Computed values

## Sc₅Sn₆Y₅ (Amm2, no. 38)
r2SCAN meta-GGA results
remark: metallic, and in good metals electrons carry most of the heat
bulk over shear modulus: 1.37
longitudinal sound speed: 5.04 km/s
transverse sound speed: 3.06 km/s
mean sound speed: 3.38 km/s
Debye temperature: 341 K
minimum lattice thermal conductivity: 0.71 W/(m K)

## MoSe₁₀Ta₄ (R3m, no. 160)
r2SCAN+rVV10 results
states at Fermi level with spin-orbit coupling: 0.43 per eV per atom

## C₁₄H₂₂CoN₄O₁₂ (P-1, no. 2)
r2SCAN+rVV10 results
site moments (Co): 2.58 μB

## CoIrO₆Sr₂ (P-1, no. 2)
r2SCAN+U results
mean Bader charge (Sr): 1.64 e
mean Bader charge (Co): 1.49 e
mean Bader charge (Ir): 2.23 e
mean Bader charge (O): -1.17 e

## Ag₈Ga₂Sn (Imm2, no. 44)
r2SCAN meta-GGA results
plasma frequency: 5.77 eV
rms Fermi velocity: 9.02 ×10⁵ m/s
resistivity times mean free path: 14.0 ×10⁻¹⁶ Ω m²
lowest plasma frequency: 4.84 eV
highest plasma frequency: 6.41 eV
resistivity times mean free path along best axis: 12.1 ×10⁻¹⁶ Ω m²

## NbCrSi (P-62m)
r2SCAN meta-GGA results
volume: 14.7 Å³/atom

## LiNpO₈Sb₂ (Cmmm, no. 65)
r2SCAN shifted to the HSE06 gap results
refractive index at 589 nm (along a): 2.03
refractive index at 589 nm (along b): 1.87
refractive index at 589 nm (along c): 2.07

## Ta8Nb3W2 (P-1)
r2SCAN meta-GGA results
states at Fermi level with spin-orbit coupling: 1.05 per eV per atom
cohesive energy with spin-orbit coupling: 7.30 eV/atom